Simulation summary

- Ru4AlGe5 (Amm2, orthorhombic): r2SCAN formation energy -0.14 eV atom⁻¹